First-principles data

r2SCAN+rVV10 predicts that the reaction MoCl5 → MoCl4* + Cl* at a full inhibitor layer of acetic acid (bound by AcOH + OH* → C2H3O2* + H2O; 4.5 per nm²), less one molecule per cell, on hydroxylated monoclinic ZrO2 (-111) surface with a bridging OH density of 4.5 nm⁻² (1.33 nm² periodic slab model) (remark: an unconfirmed saddle) has a QTAIM charge of the reacting Zr atom at the transition state of 2.65 e, a QTAIM charge of the reacting O atom at the transition state of -1.27 e, a QTAIM charge of the reacting Mo atom at the transition state of 2.12 e and a QTAIM charge of the reacting Cl atom at the transition state of -0.52 e. r2SCAN+rVV10 predicts that the etch step (*N)ZrF3 + HF(g) → *NH + ZrF4(g) (HF breaking the last Zr-N back bond; once the site has reacted with 2 HF; Zr in place of the reacting Si atom; the site also has a dative bond to *NH2) on β-Si3N4(0001) with 6.0 NH2 and 6.0 NH per nm² (1.50 nm² cell) (remark: charges from the smooth valence density) has an AIM atomic charge of the reacting Zr at the TS geometry of 2.70 e, an AIM atomic charge of the reacting F at the TS geometry of -0.78 e and an AIM atomic charge of the reacting H at the TS geometry of 0.61 e. r2SCAN+rVV10 gives the reaction O-ZrCl3* + H2O + H2O → O-ZrCl2(OH)* + HCl + H2O (co-reactant's ligand exchange; following O-H* + ZrCl4 → O-ZrCl3* + HCl; the grafted Zr is bonded to one O and one OH of the surface) on α-cristobalite SiO2(101) with 4.9 single Si-OH groups per nm² (1.63 nm² simulation cell) a qB(reacting Zr, TS) of 2.58 e and a qB(reacting Cl, TS) of -0.58 e. r2SCAN+rVV10 gives the ligand transfer F* + Si(CH3)4 → CH3* + SiF(CH3)3, which hands CH3 to a top Zr atom (originally bonded to 6 F) on β-ZrF4 (100) surface (in-plane supercell area: 1.54 nm2) a Bader atomic charge of the reacting zirconium atom in the transition-state structure of 2.80 e, a Bader atomic charge of the reacting fluorine atom in the transition-state structure of -0.79 e, a Bader atomic charge of the reacting silicon atom in the transition-state structure of 2.85 e and a Bader atomic charge of the reacting carbon atom in the transition-state structure of -0.54 e. r2SCAN+rVV10 gives the reaction Zr(NMe2)4 → Zr(NMe2)3* + NMe2* (Zr(NMe2)4 = tetrakis(dimethylamido)zirconium) at a full inhibitor layer of bis(dimethylamino)dimethylsilane (bound by SiMe2(NMe2)2 → SiC4H12N* + C2H6N*; 1.3 per nm²) on clean W(110) surface (1.48 nm² periodic slab model) (remark: the inhibitors move aside, over an unknown barrier) a QTAIM charge of the reacting Zr atom at the transition state of 2.33 e and a QTAIM charge of the reacting N atom at the transition state of -1.19 e. r2SCAN+rVV10 gives the etch step *NH + HCl(g) → Cl (on 1 Zr) + *NH-H (HCl splitting its H-Cl bond; once the site has reacted with 1 HCl) on pristine ZrN(100) surface (in-plane supercell area: 1.36 nm2) a Bader atomic charge of the reacting zirconium atom in the transition-state structure of 2.00 e, a Bader atomic charge of the reacting nitrogen atom in the transition-state structure of -1.73 e, a Bader atomic charge of the reacting chlorine atom in the transition-state structure of -0.49 e and a Bader atomic charge of the reacting hydrogen atom in the transition-state structure of 0.35 e.